First-principles data

formula & case & theory & remark & result \\
\hline
reaction Ru(chd)(CO)3* → Ru(chd)(CO)2* + CO* on Ru(10-15) precovered with 5.9 NH per nm² & 1.69 nm² cell, chd: 1,3-cyclohexadiene & harmonic transition-state theory on r²SCAN+rVV10//rev-vdW-DF2 & the same calculation in rev-vdW-DF2 missed its lab check on clean surfaces' barriers; the layer rearranges into a higher form than its reference, and a lower one may exist; the search may have missed a lower arrangement of the layer; may be too fast, as any rise to the separated fragments isn't counted & log10 of the reaction probability per collision from the gas (300 °C, if the layer doesn't block it) 0.0 \\
surface step HCl_ads → Cl_ads + H_ads on Mo$_{3}$Si(110) (Si-terminated) with 8.9 C per nm² preadsorbed & 1.35 nm² cell & harmonic transition-state theory on RPBE//rev-vdW-DF2 & the surface itself rearranges; may include a further rebuilding of the surface; any barrier to entering the layer is left out & log10 of the reaction probability per collision from the gas (300 °C, if the layer doesn't block it) -5.7 \\
the reaction Ni(CH2CHCH2)(Cp)* → Ni(CH2CHCH2)* + (Cp)* on Ni/Si-terminated NiSi(111) precovered with 4.3 I per nm² & 1.16 nm² cell & harmonic transition-state theory on RPBE//rev-vdW-DF2 & the layer rearranges into a higher form than its reference, and a lower one may exist; any barrier to entering the layer is left out; DFT didn't follow the whole path; may be too fast, as any rise to the separated fragments isn't counted & log10 of the reaction probability per collision from the gas (300 °C, if the layer doesn't block it) -21.8 \\
reaction CO* → C* + O* on Si-terminated TaSi2(10-12) precovered with 5.9 O per nm² & 1.53 nm² cell & harmonic transition-state theory on rev-vdW-DF2 & this method missed its lab check on clean surfaces' barriers; the barrier may be too high, as the path starts above the reactants' lowest state; the surface itself rearranges; any barrier to entering the layer is left out & log10 of the reaction probability per collision from the gas (300 °C, if the layer doesn't block it) -3.1 \\
CH$_{3}$CH(CH$_{3}$)OH* dissociation to CH$_{3}$C(CH$_{3}$)OH* and H* on Ir(111) with 1.9 preadsorbed methylcyclopentadienyl groups per nm² & 1.61 nm² cell & harmonic transition-state theory on optB88-vdW//rev-vdW-DF2 & the same calculation in rev-vdW-DF2 missed its lab check on clean surfaces' barriers; any barrier to entering the layer is left out; may be too fast, as any rise to the separated fragments isn't counted & log10 of the reaction probability per collision from the gas (300 °C, if the layer doesn't block it) -3.1 \\
surface reaction Si$_{3}$H$_{8}$(ad) → SiH$_{3}$SiHSiH$_{3}$(ad) + H(ad) on the Si termination of C54-TiSi$_{2}$(111) in the presence of 15.4 preadsorbed F atoms per nm² & 1.36 nm² cell & harmonic transition-state theory on optB88-vdW//rev-vdW-DF2 & the same calculation in rev-vdW-DF2 missed its lab check on clean surfaces' barriers; the layer has a lower arrangement that the search missed; the surface itself rearranges; counts from the reactant's rearranged layer; the top may be too high, as its layer is in a higher form than the reactant's; may include a further rebuilding of the surface & log10 of the reaction probability per collision from the gas (300 °C, if the layer doesn't block it) -20.7 \\
elementary step N$_{2}$H$_{4}$* → NH$_{2}$NH* + H* on CO-covered Mo(110) with 12.5 preadsorbed CO per nm² & 1.12 nm² cell & harmonic transition-state theory on optB88-vdW//rev-vdW-DF2 & the same calculation in rev-vdW-DF2 missed its lab check on clean surfaces' barriers; any barrier to entering the layer is left out & log10 of the reaction probability per collision from the gas (300 °C, if the layer doesn't block it) -3.9 \\
the reaction Pt(CH3)2(CO)2* → Pt(CH3)2(CO)* + CO* on Si-terminated PtSi(011) (axes b < a < c) precovered with 17.7 Pt per nm² & 1.58 nm² cell & harmonic transition-state theory on rev-vdW-DF2 & this method missed its lab check on clean surfaces' barriers; may be too fast, as any rise to the separated fragments isn't counted & log10 of the reaction probability per collision from the gas (300 °C) 0.0 \\
reaction Rh(acac)(cod)* → Rh(cyclo[CH2CH2CHCHCH2CHCHCH])(acac)* + H* on Rh(111) precovered with 7.6 O per nm² & 1.57 nm² cell, acac: acetylacetonate, cod: 1,5-cyclooctadiene & harmonic transition-state theory on RPBE//rev-vdW-DF2 & the layer has a lower arrangement that the search missed; the layer rearranges into a higher form than its reference, and a lower one may exist; the search may have missed a lower arrangement of the layer; may be too fast, as any rise to the separated fragments isn't counted & log10 of the reaction probability per collision from the gas (300 °C, if the layer doesn't block it) -37.6 \\
reaction Cu(P(CH3)3)(acac)* → Cu(acac)* + P(CH3)3* on Al-terminated θ-CuAl2(001) precovered with 5.5 C2H5 per nm² & 1.83 nm² cell, acac: acetylacetonate & harmonic transition-state theory on optB88-vdW//rev-vdW-DF2 & the same calculation in rev-vdW-DF2 missed its lab check on clean surfaces' barriers; the surface itself rearranges; the layer rearranges into a higher form than its reference, and a lower one may exist; a lower path, on which other bonds change too, may exist; any barrier to entering the layer is left out; may be too fast, as any rise to the separated fragments isn't counted & log10 of the reaction probability per collision from the gas (300 °C, if the layer doesn't block it) -6.0 \\
CH$_{3}$CHCH$_{2}$* → CH$_{2}$CHCH$_{2}$* + H* on the Ni-terminated δ-Ni$_{2}$Si(100) surface (b < a < c setting) with 13.4 Si/nm² preadsorbed & 1.05 nm² cell & harmonic transition-state theory on RPBE//rev-vdW-DF2 & the barrier may be too high, as the path starts above the reactants' lowest state; the surface itself rearranges & log10 of the reaction probability per collision from the gas (300 °C) -7.3 \\
SiH$_{3}$Cl* → SiH$_{2}$Cl* + H* on the Si-terminated CoSi$_{2}$(111) surface with 1.3 iPr-amd/nm² preadsorbed & 1.49 nm² cell, iPr-amd: N,N'-diisopropylacetamidinate & harmonic transition-state theory on optB88-vdW//rev-vdW-DF2 & the same calculation in rev-vdW-DF2 missed its lab check on clean surfaces' barriers; any barrier to entering the layer is left out; DFT didn't follow the whole path & log10 of the reaction probability per collision from the gas (300 °C, if the layer doesn't block it) -5.6 \\